| Formula | Space group | Case | Theory | Remark | Result |
|---|---|---|---|---|---|
| Bi$_{2}$Cs$_{4}$O$_{5}$ | Cm | - | MACE-MPA-0+D3(BJ) (machine-learned potential) | - | highest zone-centre vibration of the computed cell 596.4 cm⁻¹ |
| PtAg15 | P-6m2 | - | DFT-r2SCAN | - | density of states within about 0.4 eV of the Fermi level 0.286 states/eV per atom |
| IrPTe(001) slab | P2$_{1}$/c | 12.1 Å film | DFT-HSE06 | - | calculated band gap 0.60 eV |
| A15 Mo$_{3}$Ge | Pm-3n | germanium-site indium, 1 in 8 | rev-vdW-DF2 | doubtful: the average over energy may be far from the value at the Fermi level itself, and can even change the other way | density of states within about 0.4 eV of the Fermi level 0.521 states/eV per atom |
| TiAl3-type Pd$_{3}$Ta | - | tantalum-site scandium, 11.1% Sc | HSE12s | - | density of states within about 0.4 eV of the Fermi level 0.287 states/eV per atom |
| Ta$_{4}$Ca$_{4}$SO$_{13}$ | Pmma | far pair | sX-LDA | doubtful: it includes the strain energy of another functional's geometry | interaction energy of the pair (negative for attraction) 0.437 eV |
| GaCuU(11-20) slab | P6$_{3}$/mmc | 9.1 Å film | DFT-r2SCAN | - | work function 3.85 eV |
| YK$_{3}$Cl$_{6}$ | R-3 | - | DFT-PBEsol | doubtful | hole mass (harmonic mean over directions) 1.473 m_e |
| Mg3Rh2PdIn3 | P-62m | Co substituting for Rh, 1 in 6 | DFT-HSE06 | - | density of states within about 0.4 eV of the Fermi level 0.355 states/eV per atom; spin polarisation near the Fermi level -1.61 %; net spin moment of the cell 1.226 μB; largest spin moment on one atom 1.687 μB |
| MnKRbF$_{6}$(110) slab | F-43m | 8.8 Å film | DFT-HSE06 | - | electron affinity 4.14 eV |
| TiWTa$_{2}$C$_{4}$(100) slab | I-4m2 | 11.0 Å film | rMS-RPBEl | - | work function 3.45 eV |
| chalcopyrite zinc tin phosphide | I-42d | zinc-site titanium, 1 in 8 | MS2 | - | net spin moment of the cell 2 μB; largest spin moment on one atom 1.352 μB |